With r2SCAN+rVV10, we obtain for the (001) surface of GeIrS3 [P21/m] (ending in S over S and Ge) a WF of 5.7 eV.
Calculations on a (0001)-oriented LaTaGe$_{3}$ surface [P6$_{3}$/mmc] (outermost layer Ta, subsurface LaGe$_{3}$) with r²SCAN yield a WF of 3.1 eV.